compound  case  theory  remark  stable charge state q for EF = EV (Ge) [e]  q(EF = EC), Ge [e]
a Ge vacancy near the interface of pseudomorphic Ge on Si(001)  8.0 Å into the Ge from interface 1, at a site bonded to 4 Ge  HISS  one site in one model; shallow levels aren't counted  0.00  -2